Computed values

Compound, Functional, Remark, Ehrlich-Schwoebel barrier by a hop (descent saddle less terrace saddle) [eV], Ehrlich-Schwoebel barrier by exchange (descent saddle less terrace saddle) [eV]
a single Hf adatom at a close-packed step of Ta(110), r²SCAN+rVV10, this method missed its lab check on barriers; the slab's magnetism may be an artefact, 1.327, 0.180